{"compound": "trigonal HfZrCrN3", "space_group": "No. 156", "system": "in the HfZrTiN3 lattice", "method": "DFT (PBE)", "mean nearest-neighbour (NN) spacing [Å]": 2.206, "mean distance d_avg of the 6 nearest atoms from the Cr site [Å]": 2.157}